We ran r2SCAN meta-GGA on plutonium trihydride (PuH₃) in #164 and found that its electronic DOS in a window of about ±0.4 eV centered on the Fermi energy is 0.261 states/eV per atom and its highest spin magnetic moment among all atomic sites is 4.862 μ_B.
When a substitutional Pb impurity at the vanadium site (Pb_V) in A15 V₃Co (1 in 24) is calculated with MS1, the electronic DOS in a window of about ±0.4 eV centered on the Fermi energy is 0.920 states/eV per atom.
When Ta₄CuTe₄Se₄ in #119 is calculated with optB88-vdW, the electronic DOS in a window of about ±0.4 eV centered on the Fermi energy is 0.663 states/eV per atom.
When the neutral Al vacancy (V_Al) (site 1 of 5) in In₃Al₅N₆P₂ in #156 (64-atom cell) is calculated with vdW-DF2, the electronic DOS in a window of about ±0.4 eV centered on the Fermi energy is 0.148 states/eV per atom.
We ran DFT-LDA on Cu₃SbS₄ in #31 and found that its electronic DOS in a window of about ±0.4 eV centered on the Fermi energy is 0.252 states/eV per atom.
When a substitutional Pb impurity at the Sn site (Pb_Sn) in AgSn₂Sb in #166 (1 in 14) is calculated with r2SCAN+SOC, the electronic DOS in a window of about ±0.4 eV centered on the Fermi energy is 0.425 states/eV per atom.
We ran GGA-PBEsol on a substitutional Ga impurity at the B site (Ga_B) in YPt₆B₂ in #162 (1 in 6) and found that its electronic DOS in a window of about ±0.4 eV centered on the Fermi energy is 0.320 states/eV per atom.
We ran r2SCAN meta-GGA on a two-dimensional (2D) nanosheet of HfVS₂Se₂ and found that its electronic DOS in a window of about ±0.4 eV centered on the Fermi energy is 0.362 states/eV per atom, its spin polarisation near the Fermi level is 78.65 % and its highest spin magnetic moment among all atomic sites is 1.351 μ_B.